Simulation summary

formula & case & functional & remark & result \\
\hline
slab model of the orthorhombic Pca21 Hf$_{0.5}$Zr$_{0.5}$O$_2$ (101) surface (free-standing, 7 cation layers) & clean slab, c as the polar axis, Hf layers alternating with Zr layers & one-shot HSE06 on r2SCAN+rVV10 orbitals and geometries & not checked against measurements; the k-mesh can miss a band edge & ionization energy at the positive polar face 5.52 eV; ionization energy (IE) at the face with negative polarization charge 7.44 eV; EA (positive polar face) 1.48 eV; EA (negative polar face) 3.39 eV; calculated band gap E$_g$ (counting any surface states) 4.05 eV \\
a free-standing (100) film of 6 cation layers cut from polar orthorhombic (Pca21) ZrO2 & polar axis c, with 1 × (3 O replaced by 2 N) on each face per 26 Å² cell & one-shot HSE06 on r2SCAN+rVV10 orbitals and geometries & not checked against measurements; the k-mesh can miss a band edge & E$_{vac}$ − E$_{VBM}$ at the surface with the higher E$_{vac}$ 6.76 eV; surface ionization potential on the side where the vacuum level lies lower 6.72 eV; electron affinity χ on the side with the higher vacuum level 2.75 eV; electron affinity of the surface with the lower vacuum level 2.71 eV; calculated band gap E$_g$ (counting any surface states) 4.01 eV \\
t-HfO$_2$ (112) slab in vacuum (P42/nmc, 6 cation layers) & indexing cell: 3.6 × 3.6 × 5.2 Å, adsorbates: none, symmetry: constrained & HSE06 on r2SCAN+rVV10 geometries & this method missed its lab check; keeps its phase only while its symmetry is held; the k-mesh can miss a band edge & average bulk-referenced IP of the two surfaces 7.00 eV \\
freestanding (110)-oriented rutile TiO$_2$ (P42/mnm) film 4 cation layers thick & 2×1 cell of area 38 Å², 2 O on each side replaced one-for-one with NH & HSE06 on r2SCAN+rVV10 geometries & not checked against measurements; sensitive to the arrangement of H; the k-mesh can miss a band edge & energy from the valence band maximum to the vacuum level (average of both surfaces) 6.41 eV; mean of the top- and bottom-surface EAs 3.14 eV; calculated band gap E$_g$ (counting any surface states) 3.27 eV \\